Simulation summary

TiN(100) (clean surface), reaction Ru(EtCp)2 → C14H17Ru* + H* (by C-H scission, on the surface's metal atoms; Ru(EtCp)2 = bis(ethylcyclopentadienyl)ruthenium) at a full inhibitor layer of acetic acid (bound by AcOH → C2H3O2* + ½ H2; 5.6 per nm²), less one molecule per cell,, 1.78 nm² supercell, gas pressure 10 Pa; transition-state theory on optB88-vdW//r²SCAN+rVV10 (remark: not checked against measurements; its electronic state is in doubt; no saddle was found; the products lie above the transition state; with estimated vibrations); log10 of the reaction probability at 250 °C -7.3
gas-phase ligand exchange Co(acac)2 + BH3 → CoH(acac) + BH2OC(CH3)(CHC(CH3)(O)), acac: acetylacetonate; transition-state theory with Eckart tunneling on ωB97M-V//ωB97X-D3(BJ) (remark: not checked against measurements); base-10 logarithm of the high-pressure-limit probability of reaction per collision at 100 °C -7.9; base-10 logarithm of the high-pressure-limit probability of reaction per collision at 200 °C -7.1; base-10 logarithm of the high-pressure-limit probability of reaction per collision at 300 °C -6.6; base-10 logarithm of the high-pressure-limit probability of reaction per collision at 400 °C -6.3
clean (110) facet of W, reaction [C2H6N]* + AlMe3 → Me* + [C2H6N]AlMe2 (AlMe3 = trimethylaluminium) at a full inhibitor layer of bis(dimethylamino)dimethylsilane (bound by SiMe2(NMe2)2 → SiC4H12N* + C2H6N*; 1.3 per nm²), 1.48 nm² supercell, gas pressure 10 Pa; transition-state theory on r²SCAN+rVV10 (remark: not checked against measurements; from a constrained structure, not a true saddle; with estimated vibrations); log10 of the reaction probability at 250 °C -0.1
Cu2O(100) with 5.6 bridging OH per nm² (a model of copper's native oxide), reaction O-H* + MoCl5 → O-MoCl4* + HCl at a full inhibitor layer of aniline (bound by aniline + OH* → C6H6N* + H2O; 4.2 per nm²), less one molecule per cell,, 1.43 nm² cell, gas at 10 Pa; transition-state theory on HSE06-D3(BJ)//r²SCAN+rVV10 (remark: not checked against measurements; an unconfirmed saddle; its electronic state is in doubt; with estimated vibrations); log10 of the reaction probability at 400 °C -0.2